LAK on r2SCAN geometries gives a Ga atom (bonded to 3 O and 1 H; to 4 O without the defect; 1.74 Å from the defect) at an O vacancy holding two H (charge +2; as one H on metal and a hydroxyl; the missing O was bonded to 2 Ga and 2 Zn; nearest metals Ga at 1.8 Å, Ga at 1.9 Å, Zn at 2.6 Å, Zn at 3.4 Å and Zn at 3.6 Å) in a-InGaZnO4 (low density, 5.24 g/cc) (remark: such values missed their lab check; a learned potential made the glass; includes a lasting rearrangement of the glass) a quadrupole interaction constant C_Q of the ⁷¹Ga nucleus of 23.5 MHz.